DFT results

formula & system & functional & remark & result \\
\hline
interstitial H in amorphous In-Si oxide (In:Si = 5:1) & mean over samples & DD-PBE0 + transition-state theory with r2SCAN prefactors & a learned potential made the glass; the activation energy is too high, to judge by measurements on In-Ga-Zn oxides & Ea of defect diffusion in charge state +1, 100–400 °C 1.32 eV \\
H_i in a-In-Ga-Mg-O (In:Ga:Mg = 1:1:1) & N = 154 atoms, sample 5 & r2SCAN + transition-state theory & a learned potential made the glass; the activation energy is too high, to judge by measurements on In-Ga-Zn oxides & Ea of defect diffusion in charge state +1, 100–400 °C 1.81 eV; log₁₀(D₀ / cm² s⁻¹) for charge state +1, 100–400 °C 0.1 \\